Calculations on Cd2 O1 S1 (space group Pna21) with HSE06 yield a calculated bandgap energy of 1.65 eV.
Calculations on SnO (space group Pmn21) with HSE06 yield a calculated bandgap energy of 2.08 eV. Experimentally, SnO (P4/nmm) has a band gap of 0.7 eV (indirect, optical absorption).